Calculated properties

At the r2SCAN meta-GGA level, Cs2Co3TiF12 [C2/m, #12] shows a largest spin moment on one atom of 2.750 μB.
At the DFT (PBEsol) level, a two-dimensional structure of ordered NbS1.5Se0.5 (+2.4% in-plane biaxial strain) shows a mean distance to the nearest neighbour of 2.493 Å, a height between the outermost atoms of 3.225 Å, a shortest distance from Se to its first shell of neighbours of 2.620 Å and a longest distance from Se to its first shell of neighbours of 2.628 Å.
At the WC level, Ag2PdO2 [Immm, #71] (under biaxial strain of +3.6% in the (001) plane) shows a calculated band gap of 0.00 eV.
According to SevenNet-l3i5 (machine-learned potential), gamma-TiAl (remark: without LO-TO splitting) has a top optical phonon of 315 cm-1.